First-principles data

compound & symmetry & system & method & electron effective mass m* [mₑ] & measured \\
\hline
Ag$_{2}$AlGaSe$_{4}$ & I$\bar{4}$, no. 82 & - & r²SCAN & 0.13 & - \\
ScInN$_{2}$ & R$\bar{3}$m, no. 166 & - & LDA & 0.70 & - \\
IrNbS & Pmn21 & - & r²SCAN & 0.60 & - \\
α-selenium monobromide & - & 6 GPa & LDA & 0.37 & - \\
wurtzite silicon carbide & - & +1.6% (10$\bar{1}$0) biaxial strain, out-of-plane dimension fixed & PBE+D3 & 0.37 & unstrained SiC (α, P63mc): electron mass = 0.6 m_e (averaged effective mass) \\
half-Heusler TaFeSb & F$\bar{4}$3m, no. 216 & - & GGA-PBEsol & 0.34 & - \\
Mo3WS8 & P-6m2 & - & GGA-PBE & 0.59 & - \\
Cu$_{2}$Ta$_{2}$O$_{7}$ & C2, no. 5 & - & GGA-PBE & 2.69 & - \\
iodine pentoxide & P2$_{1}$/c, no. 14 & (010)-plane biaxial strain: +1.5% & r²SCAN & 0.86 & - \\
KLiNb2O6 & R32 & - & AM05 & 0.48 & - \\
scheelite (calcium tungstate) & - & 6 GPa & GGA-PBE & 3.50 & - \\
Mg$_{3}$VN$_{3}$ & Cmcm, no. 63 & - & WC & 0.20 & - \\
InGa$_{5}$P$_{3}$As$_{3}$ & Cm, no. 8 & (001)-plane biaxial strain: -0.75% & PBEsol+D3(BJ) & 0.09 & - \\
CsCl-type CsBr & Pm-3m & - & WC & 0.30 & - \\
CsCu$_{2}$I$_{3}$ & Cmcm, no. 63 & (010)-plane biaxial strain: +0.75% & GGA-PBE & 0.27 & - \\
WMoSSe3 & P3m1 & +3% biaxial strain in the (0001) plane & GFN1-xTB (tight binding) & 0.88 & - \\